When SmMoO4F (P21/c) (300 K) is calculated with DFT-r2SCAN, the third-order force as a percentage of the second-order force for classical thermal displacements is 14, the percentage contribution of four-phonon processes to the scattering of heat-carrying phonons is 22 and the percentage contribution of tunneling to thermal conductivity is 17.

When Al 2p in Ni2NbAl (Fm-3m) (reference: aluminium, in space group 225) is calculated with DFT-r2SCAN, the binding energy relative to the Fermi level is 72.16 eV, the XPS chemical shift is -0.54 eV, the initial-state BE shift is -0.95 eV and the final-state contribution to the core-level shift is 0.42 eV.

We ran HSE06 + SOC on n-type carriers in Ba2PtZrO6 (Fm-3m) and found that its thermoelectric power (TEP) at 600 K with doping of 1e+18 per cubic centimetre is -689 μV K⁻¹, its thermoelectric power (TEP) at 600 K with doping of 1e+19 per cubic centimetre is -491 μV K⁻¹, its thermoelectric power (TEP) at 600 K with doping of 1e+20 per cubic centimetre is -293 μV K⁻¹ and its thermoelectric power (TEP) at 600 K with doping of 1e+21 per cubic centimetre is -102 μV K⁻¹.

When RbSc5Te8 (C2/m) is calculated with HSE06 + SOC, the Seebeck coefficient α (undoped, direction of maximum σ, T = 600 K) is 105 μV K⁻¹, the Seebeck coefficient α (undoped, direction of maximum σ, T = 900 K) is 40 μV K⁻¹, the undoped Seebeck coefficient along the second-best conducting direction at 600 K is 311 μV K⁻¹, the undoped Seebeck coefficient along the second-best conducting direction at 900 K is 249 μV K⁻¹, the intrinsic S at T = 600 K along the principal axis with the smallest σ is 147 μV K⁻¹ and the intrinsic S at T = 900 K along the principal axis with the smallest σ is 181 μV K⁻¹.

We ran r2SCAN+rVV10 on TlHoSe2 (R-3m) and found that its lattice vibrational free energy at 50 K is 17 meV/atom, its lattice vibrational free energy at 100 K is 9 meV/atom, its lattice vibrational free energy at 200 K is -22 meV/atom, its lattice vibrational free energy at 298 K is -65 meV/atom, its lattice vibrational free energy at 600 K is -240 meV/atom and its lattice vibrational free energy at 1000 K is -532 meV/atom.

We ran DFT-r2SCAN on cubic K2SiF6 (Fm-3m) and found that its electron Fröhlich coupling constant is 5.00, its electron-polaron binding energy Eb is 209 meV, its m*_pol (electron) is 2.2 m_e, its Fröhlich coupling constant α for holes is 19.0 and its average LO phonon energy is 39 meV.

When CsGdMnSe3 (Cmcm) is calculated with r2SCAN+rVV10, the average frequency weighted by the Cs partial VDOS is 56 1/cm, the average frequency weighted by the Gd partial VDOS is 104 1/cm, the average frequency weighted by the Mn partial VDOS is 172 1/cm and the average frequency weighted by the Se partial VDOS is 133 1/cm.

When SrAs2O6 (P-31m) (600 K) is calculated with DFT-r2SCAN, the lattice thermal conductivity κL is 6.4 W/m·K, the lattice thermal conductivity without isotope scattering is 6.4 W/m·K, the phonon thermal conductivity for a grain size of 100 nm is 5.2 W/m·K, the lattice thermal diffusivity is 2.1 mm²/s, the CV is 3.00 MJ/(m³ K) and the anharmonic phonon linewidth as a percentage of phonon frequency (weighted by heat capacity) is 2.2.